Calculated properties

HSE06 predicts that W on Hf's site next to interstitial O in monoclinic HfO2 (P21/c) (charge +1, spin 1/2, about C1 symmetry, nucleus: Hf with 8 O at 2.05 to 2.36 Å, 2.11 Å from the atom with the most spin) (remark: this charge is never the stable one; the isotropic part lacks core polarization) has a ¹⁷⁷Hf Fermi contact hyperfine interaction of -27.3 MHz and a dipolar ¹⁷⁷Hf hyperfine coupling constant T (A∥ = a_iso + 2T) of -0.62 MHz.
DD-PBE0 on HSE06 geometries gives the C–Si complex (C_O–Si_Hf) in ordered Hf₀.₅Zr₀.₅O₂ (Pc, monoclinic) (polar orthorhombic phase, Hf and Zr in alternate (001) planes, charge +1, spin 1/2, on the O site with 2 Hf and 1 Zr at a mean 2.11 Å, about C1 symmetry, nucleus: Hf with 7 O at 2.09 to 2.24 Å, 3.11 Å from the atom with the most spin) (remark: the isotropic part lacks core polarization) a ¹⁷⁷Hf Fermi contact hyperfine interaction of 24.5 MHz and a dipolar ¹⁷⁷Hf hyperfine coupling constant T (A∥ = a_iso + 2T) of 1.36 MHz.